Simulation summary

Calculations on BeGePAs(11-20) surface (space group R3m, No. 160) (9.5 Å thick) with LDA (remark: doubtful: it includes the strain energy of another functional's geometry) yield a surface energy of 1.00 J/m². With LDA, we obtain for the (110) surface of antifluorite Na2Se (space group Fm-3m) (9.7 Å film) a surface energy of 0.45 J/m². With LDA, we obtain for AlNiZr(10-10) surface (space group P-62m, No. 189) (11.9 Å thick) (remark: doubtful: it includes the strain energy of another functional's geometry) a surface energy of 2.56 J/m². Calculations on Hg2Cd3S3Se2(11-20) surface (space group R3m, No. 160) (4.3 Å thick) with r2SCAN yield a surface energy of 0.27 J/m². With SevenNet-0 (machine-learned potential), we obtain for B2NAs(010) surface (space group Cm, No. 8) (5.6 Å thick) a surface energy of 0.21 J/m². With EAM (force field), we obtain for the (110) surface of CoAgCu (space group I4mm) (3.7 Å film) a surface energy of 1.41 J/m². Calculations on Pb2SnS3(110) surface (space group I4/mmm, No. 139) (6.0 Å thick) with SevenNet-l3i5 (machine-learned potential) yield a surface energy of 0.07 J/m². Calculations on Hg5Se2Te3(100) surface (space group Imm2, No. 44) (9.2 Å thick) with revPBE+D3 (remark: doubtful: it includes the strain energy of another functional's geometry) yield a surface energy of 0.32 J/m². Calculations on Ga3SbAs2(11-20) surface (space group P3m1, No. 156) (10.4 Å thick) with PET-MAD-S 1.6 (machine-learned potential) yield a surface energy of 0.59 J/m². Calculations on Pd(111) surface (17.9 Å thick) with PBEsol yield a surface energy of 1.64 J/m². In experiments on Pd (fcc, Fm-3m), the mean surface energy is 2.1 J/m². With EAM (force field), we obtain for the (110) surface of Au (space group Fm-3m) (8.7 Å film) a surface energy of 0.98 J/m². Measurements on Au (Fm-3m) find a mean surface energy of 1.41 J/m² (at melting point, in vacuum, zero creep). Calculations on GaIn2As2Sb(11-20) surface (space group P3m1, No. 156) (8.6 Å thick) with PBE+D4 (remark: doubtful: it includes the strain energy of another functional's geometry) yield a surface energy of 0.54 J/m². Calculations on the (001) surface of ZrNb (space group P21/m) (17.0 Å film) with PBEsol yield a surface energy of 1.81 J/m². With PET-OMAD-S (machine-learned potential), we obtain for Pt2GeSi(100) surface (space group Pmma, No. 51) (5.0 Å thick) a surface energy of 0.71 J/m². With PET-OMAD-S+D3(BJ) (machine-learned potential), we obtain for YLaO3(11-20) surface (space group P3m1, No. 156) (3.8 Å thick) a surface energy of 1.25 J/m². Calculations on the (10-10) surface of NiAs-type MgTe (space group P63/mmc) (18.1 Å film) with PBEsol yield a surface energy of 0.51 J/m².